We ran PBEsol ΔSCF on r²SCAN+rVV10 geometries on a surface Al atom (bonded to F and 3 O, and to C of the adsorbate; 1.4 Å below the adsorbate-free surface's top heavy atom) beside intact adsorbed AlMe3 on F/a-Al₂O₃ at 7.2 F atoms nm⁻² (0.90 nm⁻² coverage) (remark: its lab check passed, but had no case like this; one small patch, and a learned potential made the glass; the surface is metastable, as it has a lower form; partly dissociated, with a bond stretched by over 18%; at best metastable, as a reacted form is lower; a bond of the surface opens) and found that its core-level Al 2p3/2 binding-energy shift (relative to the substrate's own line) is -0.09 eV.